When a single water molecule incorporated molecularly or as two hydroxyl groups in amorphous indium gallium zinc oxide (In:Ga:Zn = 5:1:3) (at a site beside a void where it rests at charge 0 as two hydroxyls, with O bonded to In at 2.15 Å, In at 2.31 Å, and O bonded to Zn at 2.25 Å, In at 2.35 Å, In at 2.42 Å, Fermi level at the conduction band minimum, against water vapour) is calculated with HISS (remark: a learned potential made the glass; not checked against measurements, and a related check on crystals missed; without dispersion; one site in one model; includes a lasting rearrangement of the glass), the ΔE_f (charge 0) is -1.19 eV.
When IrCl(CO)3 adsorbed on the Ir(111) surface is calculated with rev-vdW-DF2 (remark: this method missed its lab check), the adsorbate binding energy (negative = attractive) is -3.33 eV and the formation energy with Ir(s), CH4(g), H2O(g), HCl(g) and H2(g) as reference species is 2.99 eV.